senarmontite (antimony trioxide) | r²SCAN | magnetic moment 0.00 Bohr magnetons per atom
Ta<sub>7</sub>Ru<sub>16</sub>Al<sub>9</sub> (P4/mmm) | r²SCAN | magnetic moment 0.00 Bohr magnetons per atom
barium cuprate (Cmcm) | r2SCAN+U | magnetic moment 0.00 Bohr magnetons per atom
Li<sub>10</sub>Mg<sub>4</sub>MoN<sub>8</sub> (I-4m2) | HSEsol | magnetic moment 0.00 Bohr magnetons per atom
Cu<sub>16</sub>Al<sub>16</sub>GeTe<sub>15</sub>S<sub>16</sub> (P1) | B3LYP | magnetic moment 0.00 Bohr magnetons per atom
hafnium carbide (P6<sub>3</sub>/mmc) | r²SCAN | magnetic moment 0.00 Bohr magnetons per atom
Ge<sub>4</sub>SiSb<sub>3</sub> (R3m) | optB86b-vdW | magnetic moment 0.00 Bohr magnetons per atom
Pt<sub>4</sub>AlSnGe<sub>2</sub> (Cmc2<sub>1</sub>) | r²SCAN | magnetic moment 0.00 Bohr magnetons per atom
lanthanum dititanate (Cmc2<sub>1</sub>) | r2SCAN+U | magnetic moment 0.00 Bohr magnetons per atom
silver aluminate (Pna2<sub>1</sub>) | r2SCAN+rVV10 | magnetic moment 0.00 Bohr magnetons per atom
rock-salt InN (Fm-3m) | r2SCAN+rVV10 | magnetic moment 0.00 Bohr magnetons per atom
MoAlB<sub>4</sub> (P6/mmm) | r²SCAN | magnetic moment 0.00 Bohr magnetons per atom
NiPd<sub>2</sub> (I4/mmm) | r²SCAN | magnetic moment 0.54 Bohr magnetons per atom
AgCdBr<sub>3</sub> (R-3) | HSE | magnetic moment 0.00 Bohr magnetons per atom
Ca<sub>5</sub>Ni<sub>2</sub>O<sub>9</sub> (P321) | r2SCAN+U+rVV10 | magnetic moment 0.00 Bohr magnetons per atom
Cs<sub>2</sub>Cd<sub>3</sub>Te<sub>4</sub> (Ibam) | HSEsol | magnetic moment 0.00 Bohr magnetons per atom
Sc<sub>2</sub>Hf<sub>5</sub>Nb<sub>3</sub>C<sub>10</sub> (P2<sub>1</sub>/m) | r²SCAN | magnetic moment 0.00 Bohr magnetons per atom
Fe<sub>3</sub>(AsO<sub>3</sub>)(AsO<sub>4</sub>)<sub>2</sub> (P1) | r2SCAN+U | magnetic moment 0.00 Bohr magnetons per atom
rocksalt scandium monoselenide (Fm-3m) | r²SCAN | magnetic moment 0.00 Bohr magnetons per atom
Sc6HfB8N2Cl (R3m) | r²SCAN | magnetic moment 0.00 Bohr magnetons per atom
TiSn6O8 (F-43m) | r²SCAN | magnetic moment 0.00 Bohr magnetons per atom
Sc3Zn2AlN (Fd-3m) | GGA-PBEsol | magnetic moment 0.00 Bohr magnetons per atom
KPd4As2 (R-3m) | r²SCAN | magnetic moment 0.00 Bohr magnetons per atom
Hf<sub>2</sub>GaSb<sub>3</sub> (P-4m2) | r²SCAN | magnetic moment 0.00 Bohr magnetons per atom